Calculated properties

compound; space group; case; method; remark; result
rhombohedral SnCdSe2; R-3m; on the lattice of SnHgSe2; PBE; doubtful; DOS within ~0.2 eV of EF 0.085 states/eV per atom
Mg2ScNbO6; P4/mmm; -; PBE; -; electron effective mass m* 0.30 m0
Ga5AlP6; P3m1; -0.5% uniaxial strain along [1-100]; GFN1-xTB (tight binding); -; "strain energy 0.179 meV per atom; σ (uniaxial, tension positive) -0.521 GPa"
monoclinic TiMo3C4; C2/m; -1% biaxial strain in the (001) plane; PBEsol; -; "largest Mo–ligand distance in the first coordination shell 2.187 Å; lattice strain Δd/d0 of the (001) planes 0.625 %"